Computed values

monoclinic Ta₄CN (010) surface (C2/m, #12), 9.3 Å film by HISS => work function φ 3.55 eV
monoclinic titanium niobium carbide Ti₂Nb₂C₃ (001) surface (C2/m, #12), 5.3 Å film by r²SCAN+SOC => work function φ 3.52 eV